Simulation summary

With PET-OMat-S+D3(BJ) (machine-learned potential), we obtain for a bromine substitutional on sulfur in wurtzite CdS (1-in-18 replacement) a substitution energy of 0.2 eV.
Calculations on a silicon substitutional on aluminum in Ga3AlO6 in R3 (1-in-4 replacement) with PET-OMat-S (machine-learned potential) yield a substitution energy of 2.1 eV.